Simulation summary

BaTl2 in P6_3/mmc, hexagonal by DFT-LDA (remark: doubtful) -> mean density of states in a window of roughly ±0.2 eV centred on EF 0.183 states/eV per atom